Calculated properties

PBE gives a neutral S self-interstitial in Ni3S4 (trinickel tetrasulfide) (#227) (28-atom supercell, S-rich conditions) a formation energy E_f of 2.57 eV.
PET-OMAD-S (machine-learned potential) predicts that a neutral vacant Ti site (site 4 of 5) in Ti7NiSi8 (#8) (32-site supercell, all Δμ = 0 relative to the elemental phases) has a formation energy E_f of 3.04 eV.
PBE predicts that a neutral vacant Ag site in AuAg (#166) (32-atom supercell, Au-rich conditions) has a formation energy E_f of 0.53 eV.
MS2 gives a neutral Al interstitial in Al3PAs2 (I-4m2) (30-atom cell, from the pure elements) (remark: doubtful: it includes the strain energy of another functional's geometry) a formation energy E_f of 4.14 eV.
RPBE gives a neutral H interstitial in CoTe2 (Pnnm) (24-atom cell, Te-rich) (remark: doubtful: it includes the strain energy of another functional's geometry) a formation energy E_f of 1.16 eV.
PBE+D3(BJ) gives a neutral W vacancy (site 3 of 3) in W2S3Te (Imm2) (24-atom cell, from the pure elements) a formation energy E_f of 6.07 eV.
WC gives a neutral vacant Si site (site 1 of 9) in GeSi9 (#160) (30-atom supercell, Ge-rich conditions) (remark: doubtful: it includes the strain energy of another functional's geometry) a formation energy E_f of 3.32 eV.
optB86b-vdW gives a neutral vacant As site (next to 3 Ag and 6 Ca) in Ca3Ag3PAs2 (#143) (27-site supercell, all Δμ = 0 relative to the elemental phases) (remark: doubtful: it includes the strain energy of another functional's geometry) a formation energy E_f of 3.40 eV.
r2SCAN+D3(BJ) gives a neutral vacant Hf site in HfTaSe4 (#164) (24-site supercell, all Δμ = 0 relative to the elemental phases) a formation energy E_f of 7.35 eV.
PBEsol+D3(BJ) gives a neutral Ga self-interstitial in Ga3Al2P5 (#8) (30-site supercell, all Δμ = 0 relative to the elemental phases) (remark: doubtful: it includes the strain energy of another functional's geometry) a formation energy E_f of 2.93 eV.
LDA predicts that neutral Mo on the Ta site in NbTaMo2 (#139) ((001) biaxial strain ε = -3%, 32-atom cell, relative to the pure elements) (remark: doubtful: it includes the strain energy of another functional's geometry) has a formation energy E_f of 0.18 eV.
vdW-DF predicts that neutral Hg on the Te site in Hg2SeTe (#156) (36-site supercell, all Δμ = 0 relative to the elemental phases) (remark: doubtful: it includes the strain energy of another functional's geometry) has a formation energy E_f of 2.07 eV.